First-principles data

Calculations on Sr4ZnTl [P4/mmm] with HSE06 hybrid DFT yield an energy of formation of -0.21 eV/atom.
Calculations on Y2CoPtB [P4/mmm, no. 123] (+3% biaxial strain in the (110) plane) with DFT (PBEsol) yield a volume of 18.5 Å³/atom.